Calculated properties

Formula, Case, Functional, Remark, Result
α-cristobalite SiO2(101) with 4.9 OCH3 per nm², "one impact of a neutral 25 eV Ar atom, incident along the normal, on a line that passes 2.00 Å from H 1.9 Å above the top and 1.51 Å from H 0.6 Å above the top, slab at 0 K", r2SCAN molecular dynamics, "the total energy wasn't well conserved; one trajectory, not a mean", maximum Si recoil energy in the slab 0.61 eV; maximum O recoil energy in the slab 2.23 eV; maximum C recoil energy in the slab 0.57 eV; maximum H recoil energy in the slab 0.65 eV
rearranged form of amorphous Si3N4 with F and NH, "one impact of a neutral 25 eV H atom, incident along the normal, on a line that passes 1.77 Å from H 0.7 Å above the top and 1.30 Å from N at the top, slab at 0 K", r2SCAN molecular dynamics, "the total energy wasn't well conserved; one trajectory, not a mean; a learned potential made the glass", maximum Si recoil energy in the slab 1.20 eV; maximum N recoil energy in the slab 1.15 eV; maximum F recoil energy in the slab 0.05 eV; maximum H recoil energy in the slab 0.17 eV